crystal & symmetry & system & theory & remark & result \\
\hline
amorphous In-Ga-Zn oxide (In:Ga:Zn = 3:1:2) & - & O atom (bonded to 2 In and 2 Zn; to 1 In and 2 Zn without the defect; 3.14 Å from the defect) at an O vacancy holding one H (charge -1; as H on metal; the missing O was bonded to 1 In, 1 Ga and 2 Zn; nearest metals Ga at 2.0 Å, Zn at 2.1 Å, Zn at 2.1 Å, In at 2.5 Å and Ga at 3.3 Å) & HSE06 on r2SCAN geometries & such values missed their lab check; a learned potential made the glass; it may ionize in a larger cell; metals trap two of the electrons, and in HSE06 such forms are almost never as stable as charge +1 & ¹⁷O QCC (C_Q) 2.98 MHz \\
clean Ni(111) surface & - & etch step CH3F(g) → CH3 (on 3 Ni) + F (on 3 Ni) (CH3F breaking its C-F bond), in-plane supercell area: 0.83 nm2 & rev-vdW-DF2//r2SCAN+rVV10 & not checked against measurements & energy barrier from the adsorbed state 1.19 eV; transition-state energy relative to the separated reactants 1.01 eV; reverse barrier 1.99 eV; maximum energy climb along the reaction path, from any state to a later one 1.19 eV \\
bare (110) facet of GaSb & - & etch step *Ga + *SbH2 + HF(g) → *Ga-F + SbH3(g) (HF turning SbH2 into SbH3; once the site has reacted with 2 HF), in-plane supercell area: 1.58 nm2 & RPBE//r2SCAN+rVV10 & not checked against measurements; a better way to the gas may need less; the reference surface relaxed to a lower form & ΔE$_{des}$ of the gaseous product -0.13 eV \\
F-terminated bixbyite Y$_2$O$_3$(111) (3.1 F nm⁻²) & - & reaction Y* + pyridine(g) → Y(py)* (py = pyridine) at a top Y atom (originally bonded to 3 O and 3 F), in-plane supercell area: 1.94 nm2 & rev-vdW-DF2//r2SCAN+rVV10 & not checked against measurements; a state may be metastable & ligand-uptake reaction energy -0.60 eV \\
gaseous MoCl4(NCMe)⁻ & - & quartet, anion of: (acetonitrile)tetrachloromolybdenum & r2SCAN-D4//ωB97X-D3(BJ) & - & doublet–quartet electronic energy gap (E$_D$ − E$_Q$) 0.15 eV \\
B(CH$_3$)$_2$(N(CH$_3$)$_2$) + SiH$_3$CH$_3$ product channel of the gas-phase B(CH$_3$)$_3$ + SiH$_3$N(CH$_3$)$_2$ reaction & - & - & transition-state theory with Eckart tunneling on ωB97M-V//ωB97X-D3(BJ) & not checked against measurements & log₁₀ of the second-order rate constant (cm³ molecule⁻¹ s⁻¹) in the infinite-pressure limit at 100 °C -29.3; log₁₀ of the second-order rate constant (cm³ molecule⁻¹ s⁻¹) in the infinite-pressure limit at 200 °C -26.6; log₁₀ of the second-order rate constant (cm³ molecule⁻¹ s⁻¹) in the infinite-pressure limit at 300 °C -24.8; log₁₀ of the second-order rate constant (cm³ molecule⁻¹ s⁻¹) in the infinite-pressure limit at 400 °C -23.5 \\
Pt_4 on W(110)-(2×1)-O (0.5 ML, threefold hollow sites) & - & - & r2SCAN+rVV10 & this method missed its lab check; reactions weren't searched for, so a lower one may exist & energy of the surface-bond-breaking configuration relative to the lowest-energy intact configuration -2.06 eV \\
am-In$_2$O$_3$ & - & In atom (bonded to 5 O at 2.03 to 2.31 Å), quenched sample no. 6, free of defects & HSE06 on r2SCAN geometries & such values missed their lab check, which had only other elements; a learned potential made the glass; the sign means little, as η is near 1 & quadrupole coupling constant C_Q of ¹¹⁵In 170 MHz \\
amorphous InGaZnO$_4$ with 6.9 OH groups/nm² & - & C atom (bonded to 3 H and N; one of 6 alike) of intact adsorbed Ga(NMe2)3, adsorbed at an areal density of 0.86/nm² & HSE06 ΔSCF on r2SCAN+rVV10 geometries & its lab check passed, but had no case like this; one small patch, and a learned potential made the glass; the surface is metastable, as it has a lower form; a bond of the surface opens & E$_B$(C 1s) (adsorbate-free surface E$_{vac}$ = 0, calibrated to one experimental line) 290.72 eV \\
cobalt disilicide (CoSi$_2$) & Fm$\bar{3}$m, cubic & Sn on Si's site near Si on Co's site & DFT-r2SCAN & not checked against measurements & ΔE$_f$ relative to substitutional Sn on the Co sublattice -0.39 eV \\
a 2-atom Re cluster on bare NiAl(110) & - & lowest flat-lying form & r2SCAN+rVV10 & - & shortest intracluster Re–Re distance 2.26 Å; shortest distance to a surface Ni atom 2.35 Å; Σq_Bader over the cluster atoms -1.42 e; sum of the Hirshfeld spin moments of the cluster atoms 2.4 Bohr magnetons; energy to detach the cluster from the support with its shape held frozen (positive if bound) 7.00 eV \\
amorphous In-Ga-Zn oxide (In:Ga:Zn = 1:4:1) & - & O atom (bonded to 1 In, 1 Ga and 1 Zn; 3.51 Å from the defect) at an O vacancy (charge +2; the missing O was bonded to 2 Ga and 1 Zn; nearest metals Ga at 2.0 Å, Ga at 2.3 Å, Ga at 2.6 Å, Zn at 2.7 Å and In at 3.4 Å) & HSE06 on r2SCAN geometries & such values missed their lab check; a learned potential made the glass; includes a lasting rearrangement of the glass & ¹⁷O QCC (C_Q) -3.58 MHz \\
polar orthorhombic (Pca21) ZrO2 with S on 6.25% of the anion sites & - & stress-free, Zr32O60S4 cell, uniform polarization reversal with oxygen crossing the cation planes, through Pbcm & DFT-PBEsol & the same calculation in r2SCAN+rVV10 missed its lab check; real films switch at far lower fields & E$_c$,int from the path's maximum slope, forward direction 9.4 MV/cm; backward-switching intrinsic E$_c$, from the steepest gradient of the energy–polarization path 9.4 MV/cm \\
monoclinic zirconium oxide & - & nearest-neighbor Si$_\text{Zr}$–F$_\text{O}$ pair, charge 0, spin 1/2, on the O site with 4 Zr at a mean 2.21 Å, about C1 symmetry, nucleus: O with 1 Si at 1.68 Å and 2 Zr at 2.15 Å, 1.68 Å from the atom with the most spin & DFT-HSE06 & this charge is never the stable one & p contribution to the site's PAW-sphere spin magnetisation 0.034 electrons \\
hydroxylated ZnO(10$\bar{1}$0) (wurtzite) with 3.0 terminal OH, 3.0 bridging OH and 3.0 H$_2$O per square nanometre & - & reaction O-H* + AlCl3 → O-AlCl2* + HCl (first ligand exchange), 1.34 nm² simulation cell & RPBE//r2SCAN+rVV10 & not checked against measurements; other bonds change too & reactant adsorption energy (negative if bound) -0.85 eV; reaction energy with both reactants and products at infinite separation -1.04 eV; reaction energy ΔE, separated reactants → adsorbed products (before desorption) -0.86 eV; energy of desorption of the gaseous product -0.18 eV \\
the product complex of the gas-phase abstraction Cu(iPr-amd) + O → Cu(CH3CH(CH2)NC(CH3)NCH(CH3)CH3) + OH & - & triplet; iPr-amd: N,N'-diisopropylacetamidinate & ωB97X-D3(BJ) & - & S$_{rel}$ (298 K, 1 bar, separated reactants as zero) -98.7 J/(mol K); r_Cu–O (extra reactant–reactant bond) 1.78 Å; bond order (Mayer) of the additional Cu···O bonding interaction between the reactants 1.06; Hirshfeld fragment charge (first reactant) 0.50 e; α minus β electron population on the first reactant's atoms 1.85 \\